HSE06 hybrid DFT run on V_Ga close to the coherent In0.5Ga0.5As/InP(001) heterointerface, In0.5Ga0.5As strained to InP, distance from interface 1 into In0.5Ga0.5As = 8.1 Å, 4 bonds to As (remark: one site in one model; one charge is only metastable; the defect moves or rebonds away from this site; not converged with the cell's size; this method missed its lab check) finished: E(+2/+1) − EV, with EV of InP = -0.09 eV, (+2/+1) charge transition level below the CBM of InP = 1.41 eV, E(+1/0) − EV, with EV of In0.5Ga0.5As = 0.94 eV, (+1/0) charge transition level below the CBM of In0.5Ga0.5As = -0.42 eV, E(+1/0) − EV, with EV of InP = 1.40 eV, (+1/0) charge transition level below the CBM of InP = -0.08 eV
r2SCAN meta-GGA run on phosphorus occupying an indium lattice site near the interface of Al2O3 on In-terminated InP(001), InP side of interface 1 (upper cation-terminated (001) face, against Al2O3), 0.9 Å deep, coordinated by 2 O + 2 P (remark: one site in one model; a metastable level in HSE06; includes a wider rearrangement of the stack; a charge may be bound only by the small cell; the same calculation in HSE06 missed its lab check) finished: E(+1/0) − EV, with EV of InP = 0.53 eV